Calculated properties

When CsYLuF7 in Amm2 (on the lattice of CsLuScF7) is calculated with r2SCAN, the ⟨ε_∞⟩ is 2.301 and the n_avg (long-wavelength limit, mean over directions) is 1.517. We ran PBE0 on Ba1 Fe1 O6 Sr1 Ta1 in F-43m (remark: not the ground state) and found that its bulk modulus is 174 GPa. We ran PBEsol on Zn5S3SeTe in R3m (remark: without LO-TO splitting) and found that its ω_max(Γ) is 332 cm^-1. When F6 S1 Sr1 in C2 is calculated with PBEsol, the static k value is 9.1. We ran PET-OMat-S (machine-learned potential) on Nb1 Ni2 Zn3 in P4/mmm (remark: without LO-TO splitting) and found that its ω_max(Γ) is 239 cm^-1. When Si8 Ti1 V1 W2 in P4/mmm is calculated with PBEsol, the electrical resistivity at 300 K is 18.7 uOhm cm. When V1 W1 Zr1 in P4/nmm (in the TiVW lattice) is calculated with HSE06, the density of states N(E) averaged over approximately E_F ± 0.2 eV is 0.813 states/eV per atom. When hexagonal niobium diboride is calculated with HSE06, the average volume per atom is 9.1 A^3/atom. When Ag1 Ca1 Sb1 in P63mc is calculated with PET-OMAD-S (machine-learned potential), the C44 is 35.93 GPa, the Poisson's ratio (Hill) is 0.260, the isotropic aggregate V_P is 3.987 km/s, the shear sound speed (polycrystalline) is 2.272 km/s and the θ_D from elastic constants is 260.8 K. When Ca3 Nb2 O8 in C2/m is calculated with PBEsol (remark: without LO-TO splitting), the ω_max(Γ) is 827 cm^-1. When I1 La1 N2 Th1 in P21/m is calculated with MACE-MPA-0 (machine-learned potential), the bulk modulus is 30 GPa. We ran MACE-MPA-0 (machine-learned potential) on potassium tellurate (K2TeO4) in I4/mmm and found that its C44 is 22.80 GPa, its Poisson's ratio (Hill) is 0.183, its isotropic aggregate V_P is 4.776 km/s, its shear sound speed (polycrystalline) is 2.976 km/s and its θ_D from elastic constants is 386.6 K. When Si4 Ta1 Te4 Zr3 in I4mm is calculated with SevenNet-l3i5 (machine-learned potential) (remark: doubtful: it includes the strain energy of another functional's geometry), the ΔE_f is -0.71 eV/atom. When S1 Se1 Sn1 in P2/m is calculated with LDA, the computed lowest direct bandgap is 0.862 eV. When Rh1 V1 Zr2 in P4/mmm is calculated with r2SCAN, the average volume per atom is 17.8 A^3/atom. When Rb2YScS4 in P2/m is calculated with r2SCANh, the average volume per atom is 25.8 A^3/atom. When Al2 As2 In1 N1 in P3m1 (biaxially strained by -1.5% in the (0001) plane, cell otherwise fixed) is calculated with r2SCAN, the avg. NN distance r_NN is 2.191 Å, the shortest bond length from In to its first coordination sphere is 2.283 Å and the maximum distance from In to its first-shell neighbors is 2.283 Å. We ran r2SCAN on Mo1 Rh1 Ta2 in P4/mmm and found that its density of states N(E) averaged over approximately E_F ± 0.2 eV is 0.647 states/eV per atom and its ⟨v_F⟩ is 4.494 10⁵ m/s. We ran r2SCAN on Ba1 Li1 Sb2 Sc1 in I-4m2 and found that its ΔE_f is -1.10 eV/atom. We ran r2SCAN on barium metatantalate (BaTa2O6) in P-31m (biaxially strained by +1.6% in the (0001) plane, cell otherwise fixed) and found that its strain energy is 7.914 meV per atom and its average in-plane stress (tensile positive) is 5.275 GPa. When Cs2AgGaCl6 in Fm-3m is calculated with BEEF-vdW, the average volume per atom is 29.4 A^3/atom. When Al1 Ga1 S6 Zn3 in R3m is calculated with HSE06, the average volume per atom is 19.6 A^3/atom. When ordered Mg0.5Zn0.5O in P4/mmm (P = 5 GPa) is calculated with r2SCAN, the unit-cell edge length a is 2.974 Å, the c is 4.198 Å, the volumetric mass density is 5.442 g/cm³, the avg. NN distance r_NN is 2.099 Å, the shortest bond length from O to its first coordination sphere is 2.099 Å and the maximum distance from O to its first-shell neighbors is 2.103 Å. When Zr2ZnAl in P4/mmm is calculated with MACE-MPA-0 (machine-learned potential), the ΔE_f is -0.36 eV/atom.